Calculated properties

When Pd substituting for Pt (site 1 of 4) in Pt2Cu [P3m1] (1 in 24) is calculated with hybrid DFT (HSE06), the density of states within about 0.4 eV of the Fermi level is 0.509 states/eV per atom.
When neutral Li on the Cu site (Li_Cu) in monoclinic Li₅CuO₄ [C2/m, no. 12] (supercell size: 40 atoms) is calculated with r²SCAN+rVV10, the net spin moment of the cell is 2 μB and the largest spin moment on one atom is 0.437 μB.
We ran optPBE-vdW on a sheet of Hf3PtS8 and found that its ionization potential is 6.46 eV.
We ran OFR2 on a Mo atom occupying a Hf lattice site (Mo_Hf) in monoclinic HfTi₅C₃ [C2/m, no. 12] (1/4 substitution) and found that its density of states within about 0.4 eV of the Fermi level is 0.624 states/eV per atom.
When hexagonal BaCuBi [P-6m2, no. 187] is calculated with optB88-vdW, the density of states within about 0.4 eV of the Fermi level is 0.246 states/eV per atom.
When neutral Nb on the Ta site (Nb_Ta) in hexagonal TaNbCN [P6₃mc, no. 186] (vs. pure elements, 32 atoms/cell) is calculated with DFT-PBEsol, the defect formation energy is 0.00 eV.
When a (100)-oriented surface of tetragonal TiNi₃Al₄ [I4/mmm, no. 139] (7.7 Å thick) is calculated with DFT (r2SCAN), the net moment is 0.26 μB per atom.
We ran MS0 on hexagonal Nb₃Te₄ [P6₃/m, no. 176] and found that its density of states within about 0.4 eV of the Fermi level is 0.413 states/eV per atom.
We ran DFT (r2SCAN) on a neutral S monovacancy (V_S) (3-fold site) in rhombohedral Zr₅S₈ [R-3m, no. 166] (26-site supercell, μ_Zr at the Zr-rich limit) and found that its defect formation energy is 1.13 eV.
When a Pb atom occupying a Bi lattice site (Pb_Bi) in rhombohedral Ca₂BiSbO₆ [R3, no. 146] (1/4 substitution) is calculated with hybrid DFT (HSE06) (remark: doubtful: it includes the strain energy of another functional's geometry), the substitution energy is 1.06 eV.
We ran hybrid DFT (HSE06) on a neutral Hf-on-Nb antisite in TiHf2NbC4 [P2/m] (32-atom cell) and found that its density of states within about 0.4 eV of the Fermi level is 0.148 states/eV per atom.
We ran hybrid DFT (HSE06) on a neutral Li interstitial in InAl3Sb4 [I-42m] (32-atom cell, from the pure elements) (remark: doubtful: it includes the strain energy of another functional's geometry) and found that its defect formation energy is 0.50 eV.